When Ba2CuGe3 (space group Fmmm) is calculated with r2SCAN, the mean Bader charge (Ba) is 1.24 e, the mean Bader charge (Cu) is -0.28 e and the mean Bader charge (Ge) is -0.74 e.

We ran r2SCAN on V2Ir3Ga (space group P4/mmm) and found that its mean Bader charge (V) is 1.26 e, its mean Bader charge (Ir) is -1.09 e and its mean Bader charge (Ga) is 0.75 e.

We ran r2SCAN+U+rVV10 on Rb2LiMnBr5 (space group Cmc2_1) and found that its distance to the next valence band of its spin is 0.00 eV.

When CeYBiO2 (space group I4mm) is calculated with r2SCAN, the absorption of a small sphere in water (400 to 700 nm) is 20 μm²/μm³ and the absorption of a small sphere in water (700 to 1350 nm) is 14 μm²/μm³.

When 1T-chromium diselenide is calculated with r2SCAN+rVV10 (remark: metallic, and in good metals electrons carry most of the heat), the bulk over shear modulus is 2.16, the longitudinal sound speed is 3.73 km/s, the transverse sound speed is 1.99 km/s, the mean sound speed is 2.23 km/s, the Debye temperature is 243 K and the minimum lattice thermal conductivity is 0.58 W/(m K).

When Y2CuGe3 (space group Fmmm) is calculated with r2SCAN, the mean interband ε2 from 800 to 2500 nm is 20.

We ran r2SCAN with spin–orbit coupling on YCuS2 (space group P2/m) and found that its valence spin splitting is 0.00 meV, its valence spin splitting coefficient α is 0.00 eV Å, its conduction spin splitting is 0.00 meV and its conduction spin splitting coefficient α is 0.00 eV Å.

We ran r2SCAN on Sc5NiZn4 (space group P4/mmm) and found that its energy of formation is -0.42 eV/atom.

We ran r2SCAN+U on AcMoO4 (space group I4_1/a) and found that its electron mass (in the ab plane) is 4.4 m_e and its electron mass (along c) is 7.2 m_e.

We ran r2SCAN on Sr2Mg5Ga3 (space group P-4m2) and found that its mean Bader charge (Sr) is 1.30 e, its mean Bader charge (Mg) is 0.29 e and its mean Bader charge (Ga) is -1.35 e.

When LiMo3O4(PO4)3 (space group P-1) is calculated with r2SCAN+U, the elastic constant (C44) is 25.4 GPa, the elastic constant (C55) is 29.1 GPa, the elastic constant (C66) is 25.4 GPa, the elastic constant (C14) is -0.1 GPa, the elastic constant (C15) is 2.6 GPa and the elastic constant (C16) is 3.3 GPa.

When Y15HfO24 (space group C2) is calculated with r2SCAN, the mean Bader charge (Y) is 2.18 e, the mean Bader charge (Hf) is 2.67 e and the mean Bader charge (O) is -1.48 e.

We ran r2SCAN on LaAgSi2 (space group P21/m) and found that its electrons per atom (filled shells, La 5d) is 2.3, its band centre from the Fermi level (filled shells, La 5d) is -2.65 eV, its electrons per atom (filled shells, La 4f) is 0.2, its band centre from the Fermi level (filled shells, La 4f) is -1.98 eV, its electrons per atom (filled shells, Ag 4d) is 9.7 and its band centre from the Fermi level (filled shells, Ag 4d) is -5.94 eV.

When CaAg2PuCl8 (space group P2/m) is calculated with r2SCAN+U, the nearest neighbours (Ag–Cl) is 2.63 Å, the nearest neighbours (Pu–Cl) is 2.63 Å and the nearest neighbours (Ca–Cl) is 2.66 Å.

When Ba2Pt4Ga3Sn (space group P-4m2) is calculated with r2SCAN, the nearest neighbours (Pt–Ga) is 2.58 Å, the nearest neighbours (Pt–Sn) is 2.68 Å and the nearest neighbours (Ba–Pt) is 3.38 Å.

We ran r2SCAN+rVV10 on C3H16F7N (space group P6_3) and found that its energy of formation is -1.00 eV/atom.